Calculated properties

[r2SCAN] ordered InP₀.₅Sb₀.₅ (P4̄m2): E_form = 0.1 eV per atom
[SevenNet-0 (machine-learned potential)] Ba₂HfOS₃ (Immm): E_form = -2.3 eV per atom
[MACE-MPA-0 (machine-learned potential)] ZrSn₂O₆ (P3̄1m): E_form = -2.3 eV per atom
[rev-vdW-DF2] 3R-WS₂ (R3m), uniaxial [11̄00] strain of +0.5%: strain energy Es = 0.259 meV per atom, σ_uniaxial (tensile > 0) = 1.119 GPa